Computed values

Task: estimate the r²SCAN ΔSCF on r²SCAN+rVV10 geometries result for a surface Mo atom (bonded to 10 Mo, and to N and Sn of the adsorbate; 0.2 Å above the adsorbate-free surface's top heavy atom; one of 3 alike) beside reacted Sn(NMe2)4 (split into C4H12N2Sn (on Mo) and 2 × C2H6N (on Mo)) on bare Mo(110) surface (areal coverage of 0.89 per square nanometer) (remark: its lab check passed, but had no case like this; other products may be lower).
Answer: core-level Mo 3d5/2 binding energy (from the Fermi level, calibrated to one measured line) 227.78 eV, core-level Mo 3d5/2 binding-energy shift (relative to the substrate's own line) -0.11 eV, initial-state part of the Mo 3d5/2 shift (relative to the substrate's own line) 0.00 eV and final-state (screening) part of the Mo 3d5/2 shift (relative to the substrate's own line) -0.11 eV

Q: What does RPBE//rev-vdW-DF2 give for the reaction AlHF* → AlH* + F* on Al/Co-terminated CoAl(110) (remark: this method puts whole depositions too far uphill)?
A: The reaction energy (each species adsorbed separately) is 1.56 eV.

Task: estimate the scalar-relativistic r²SCAN result for an isolated neutral C–Re atom pair (spin-polarized (unrestricted), lowest state found).
Answer: net number of unpaired spins (1.2 Å apart) 3, net number of unpaired spins (1.3 Å apart) 3, net number of unpaired spins (1.4 Å apart) 3 and net number of unpaired spins (1.5 Å apart) 3

Task: estimate the transition-state theory on optB88-vdW//r²SCAN+rVV10 result for the reaction [C4H7O]* + Ru(chd)(CO)3 → [C4H7O]Ru(chd)(CO)2* + CO (Ru(chd)(CO)3 = tricarbonyl(1,3-cyclohexadiene)ruthenium) at a full inhibitor layer of butanal (bound by butanal → C4H7O* + ½ H2; 5.6 per nm²), less one molecule per cell, on bare TiN(100) (1.78 nm² cell, gas at 10 Pa) (remark: not checked against measurements; its electronic state is in doubt; with estimated vibrations).
Answer: log10 of the rate constant of the reaction from the adsorbed state in s⁻¹ (250 °C) -12.5

Q: What does r²SCAN-D4//ωB97X-D3(BJ) give for gaseous CH2=C=CH2 (name: allene) (remark: this method's mean absolute error is over its lab check's limit)?
A: The vertical ionization energy is 9.97 eV.

Q: What does r²SCAN+rVV10 give for HF adsorbed on bare Ge(111), with adatoms and rest atoms (2×2) (0.60 intact molecules per nm²)?
A: The deformation energy of the surface is 0.02 eV, the deformation energy of the adsorbate is 0.02 eV, the interaction energy of the deformed adsorbate and surface is -0.36 eV, the nonlocal dispersion term of the adsorption energy is -0.05 eV, the zero-point energy change on adsorption is 0.04 eV and the highest harmonic wavenumber of the adsorbate is 3481 cm-1.

Task: estimate the ωB97M-V/SMD//B3LYP-D4 result for the first transition state in the aqueous cleavage of the Si-N bond of Si(NHSiH3)2F-NHSiH3 (a cluster model of silicon nitride) by HO2⁻ (keeping its O-O bond) (3 further explicit waters, etchant at 1 mol/L, associative path; at this point: Si-O forms).
Answer: Si-N Wiberg bond order (bond to the leaving group) 0.80, intrinsic atomic orbital charge on the central Si 1.82 e, intrinsic atomic orbital charge on the leaving N -1.19 e and Si-O Wiberg bond order (forming bond) 0.06

Task: estimate the B2GP-PLYP-D3(BJ)//ωB97X-D3(BJ) result for NH₂⁻ formation from gaseous NbO(NH₂) by electron-induced ion-pair dissociation, leaving NbO⁺ (remark: not checked against measurements).
Answer: thermochemical threshold energy at 0 K 10.11 eV

Q: What does RPBE//rev-vdW-DF2 give for SiHI(ads) → SiI(ads) + H(ads) on NiSi(111) with mixed Ni/Si termination (remark: the saddle has no imaginary mode on a rigid slab)?
A: The activation barrier from the adsorbed reactant is 0.45 eV.

Q: What does r²SCAN with semicore states give for an O atom (bonded to 2 In and 1 Zn at 1.95 to 2.07 Å) in a-In–Ga–Zn–O with cation ratio In:Ga:Zn = 5:1:6 (melt-quench model no. 1, without defects) (remark: such values missed their lab check; a learned potential made the glass)?
A: The quadrupole coupling C_Q of ¹⁷O is 3.85 MHz.

Q: What does r²SCAN on r²SCAN+rVV10 geometries give for one H2O molecule in carbon-doped oxide (SiCOH) with one CH3 per Si (amorphous Si₂₂C₂₂O₃₃H₆₆ model) (min.-energy site, 1 cell, d(center–nearest atom) = 2.04 Å in pristine glass, min. contact d(H···O) = 1.90 Å) (remark: not checked against measurements; the glass is a bond-switching model)?
A: The solution energy (from the free gas, negative if bound) is -0.41 eV.

Q: What does harmonic transition-state theory on r²SCAN+rVV10//rev-vdW-DF2 give for CH₃CH(CH₂)OH(a) → CH₃C(CH₂)OH(a) + H(a) on the Ni(111) facet (remark: the same calculation in rev-vdW-DF2 missed its lab check on barriers)?
A: The log10 of the forward rate constant in s⁻¹ (200 °C) is 11.4, the log10 of the forward rate constant in s⁻¹ (300 °C) is 11.6, the log10 of the forward rate constant in s⁻¹ (400 °C) is 11.8 and the log10 of the backward rate constant in s⁻¹ (300 °C, per site at unit coverages) is 7.1.

Q: What does rev-vdW-DF2//r²SCAN+rVV10 give for the reaction Zn(C2H5)2(g) + H* → ZnC2H5* + C2H6(g) (exchange with a surface group; the molecule's C atom bonds to the surface group's H atom, and the rest of the molecule stays on the surface) at a surface P atom on H-covered, 2×2-reconstructed InP(001) surface (one H atom per surface dimer, 1.39 nm² supercell) (remark: not checked against measurements)?
A: The adsorption energy before reaction (negative if bound) is -0.62 eV, the reaction energy (from the separated reactants to the separated products) is -1.25 eV, the reaction energy (from the separated reactants to the adsorbed products, before desorption) is -1.49 eV and the desorption energy of the gaseous product is 0.24 eV.

Q: What does CCSD(T)//PBE0-D3(BJ) give for the gas-phase reaction CH3CHCO → CH2CHCO + H (remark: not checked against measurements)?
A: The reaction enthalpy at 298 K is 377.4 kJ/mol.

Task: estimate the ωB97M-V/SMD//B3LYP-D4 with no outer waters result for [Mn(C₃H₄N₂)(H₂O)₅]2+ (solvent: water) (octahedral, sextet, ligand bound by 1 ring N, protonated at ring N; ligand, in any protonation state: imidazole).
Answer: intrinsic atomic orbital charge on Mn 1.46 e, intrinsic atomic orbital charge on the imidazole ligand 0.13 e, mean intrinsic atomic orbital charge per water ligand 0.08 e, intrinsic atomic orbital charge on the most positive H 0.433 e and spin population on Mn 4.81

Task: estimate the r²SCAN on HSE06 geometries result for Mo on Hf's site in monoclinic HfO2 [P21/c] (charge +1, spin 1/2, about C1 symmetry, nucleus: Mo with 7 O at 1.89 to 2.26 Å, part of the defect and with the most spin) (remark: transition-metal guests' couplings missed their lab check; the orbital term is left out, and may be large).
Answer: isotropic ⁹⁵Mo hyperfine coupling a 81.9 MHz and axial ⁹⁵Mo hyperfine coupling b (A∥ = a + 2b) -33.2 MHz